Simulation summary

At the r²SCAN+U level, Ag2CrO2(PO4) [C2/m] shows an electron effective mass of 8.20 mₑ.
At the r2SCAN meta-GGA level, Sn₃Zn₂Sr₂ [Cmcm] shows an average interband dielectric loss factor ε″ over the 800–2500 nm band of 24.
At the r2SCAN meta-GGA level, CuAg2Zn3 [C2/m] shows a width of the hyperbolic frequency range of 0.00 eV and an average interband dielectric loss factor ε″ over the 800–2500 nm band of 16.
According to r2SCAN meta-GGA, MnFe2Ru [I4/mmm] has a DOS at EF of 0.84 per eV per atom.